## a-InGaZnO₄ (low density, 4.75 g/cc), O atom (bonded to 2 In, 1 Ga and 1 Zn; 3.23 Å from the defect) at an O vacancy (charge 0; the missing O was bonded to 2 Ga and 1 Zn; nearest metals Ga at 2.1 Å, Ga at 2.4 Å, Zn at 2.6 Å, In at 3.6 Å and In at 3.6 Å)
LAK on r²SCAN geometries results
remark: such values missed their lab check; a learned potential made the glass
electric quadrupole coupling constant C_Q of the O-17 nucleus: -2.36 MHz